DFT results

Calculations on BiMoO4F [C2/m] with r2SCAN meta-GGA yield an occupation n_6s per Bi atom of 1.8, a DOS-weighted average of E − E_VBM over occupied Bi 6s states of -7.33 eV, an occupation n_6p per Bi atom of 1.1, a DOS-weighted average of E − E_VBM over occupied Bi 6p states of -4.03 eV, an occupation n_4d per Mo atom of 3.4 and a DOS-weighted average of E − E_VBM over occupied Mo 4d states of -3.85 eV.
With r2SCAN meta-GGA, we obtain for TbN [Fm-3m] a closest Tb–N contact distance of 2.46 Å.
Calculations on BaLa5S8 [I-4] with r2SCAN meta-GGA yield a real part ε_1 of the complex permittivity for 633 nm light of 6.3 and an ε_2 at 633 nm of 0.88.
Calculations on C13H22O4 [P-1] with r2SCAN+rVV10 yield an effective electron mass at 24° to the [11−1] direction of 1.5 mₑ, an effective electron mass at 12° to the [1−10] direction of 2.4 mₑ and an effective electron mass at 12° to the [111] direction of 11 mₑ.
Calculations on C14H13N5O5S [P-1] with r2SCAN+rVV10 yield an occupation n_2p per N atom of 3.5, a DOS-weighted average of E − E_VBM over occupied N 2p states of -5.57 eV, an occupation n_3p per S atom of 1.5 and a DOS-weighted average of E − E_VBM over occupied S 3p states of -7.88 eV.
With r2SCAN+rVV10, we obtain for Hf2AsTe2 [R-3m] a real part ε_1 of the complex permittivity for 633 nm light of 12 and an ε_2 at 633 nm of 10.
With r2SCAN+rVV10, we obtain for SrAg2SnSe2S2 [C2] a DOS-weighted average of E − E_VBM over occupied Se 4p states of -3.65 eV, an occupation n_3p per S atom of 4.9 and a DOS-weighted average of E − E_VBM over occupied S 3p states of -3.99 eV.
With r2SCAN meta-GGA, we obtain for Sc10Ge3Si3 [P-62m] a plasma frequency of 1.67 eV, a Fermi velocity v_F (rms) of 1.93 ×10⁵ m/s, a ρ_0λ product of 36.6 ×10⁻¹⁶ Ω m², a lowest plasma frequency ω_p of 1.54 eV, a Drude plasma energy (maximum over directions) of 1.72 eV and a resistivity–mean free path product along the best axis of 36.4 ×10⁻¹⁶ Ω m².
Calculations on Er5Si3 [P63/mcm] with r2SCAN meta-GGA yield a formation enthalpy of -0.79 eV/atom.
With r2SCAN meta-GGA, we obtain for Ni8PtB2 [C2/m] a calculated band-gap energy (incl. SOC) of 0.00 eV.
With r2SCAN meta-GGA, we obtain for Ca2Pt2Ge3 [Cmcm] a DOS at the Fermi level of 0.27 per eV per atom.
Calculations on FeCo6Zn [P-6m2] with r2SCAN meta-GGA yield an imaginary dielectric function ε_2 (interband only) at 3 eV of 13 and an imaginary dielectric function ε_2 (interband only) at 5 eV of 5.0.